We ran DD-PBE0 on HSE06 geometries on Au on Si's site next to interstitial C in diamond cubic Si (Fd-3m) (charge 0, spin 3/2, about Cs symmetry, nucleus: Si with 4 Si at 2.32 to 2.36 Å, 3.31 Å from the atom with the most spin, mean of 2 alike) (remark: a state with opposed spins is lower; the ground state is unsure) and found that its net unpaired spin inside the atomic Voronoi polyhedron is 0.053 electrons.